According to dielectric-dependent PBE0, a film of a-Al0.6Si0.4O1.03N0.44 on indium phosphide (remark: a learned potential made the glass; this method failed its lab check) has a computed insulator gap of 6.298 eV.
According to r²SCAN+rVV10 with HSE06 band edges, the chromium(110)/1L-MoTe2 junction (remark: this method failed a lab check: a barrier's change between two contacts, against spectra) has an electron barrier of 0.718 eV and a hole barrier of 0.658 eV.
According to r²SCAN+rVV10 with HSE06 band edges, nickel(II) sulfide (02-21) [R3m] deposited on ruthenium monosilicide (110) [P2_13] (remark: this method failed a lab check: a barrier's change between two metals on one substrate) has an electron barrier of 0.39 eV and a hole barrier of 0.30 eV.
According to r²SCAN+rVV10 with HSE06 band edges, the lanthanum yttrium oxide (100) [Pnma]/cadmium tin arsenide (110) [I-42d] heterointerface has a valence offset (film less substrate) of -2.50 eV and a conduction offset (film less substrate) of 3.66 eV.
According to r²SCAN+rVV10, the indium arsenide (110) [F-43m]/beryllium aluminate (010) [Pnma] interface has a work of separation of 0.63 J/m², a shortest distance across of 2.18 Å and an interface dipole of 0.09 eV.
At the r²SCAN+rVV10 with HSE06 band edges level, P-4m2 Si3Ge(112) [diamond structure (110)] on Ia-3 Sc2O3(110) shows a valence offset (film less substrate) of 3.47 eV and a conduction offset (film less substrate) of -1.40 eV.
According to r2SCAN, InAlAs2(110) with a beryllium overlayer has an interface energy of 1.68 J/m².
At the r²SCAN+rVV10 with HSE06 band edges level, the molybdenum trioxide (100) [Pnma]/magnesium scandium sulfide (100) [Fd-3m] heterointerface shows a valence offset (film less substrate) of -0.17 eV and a conduction offset (film less substrate) of 0.42 eV.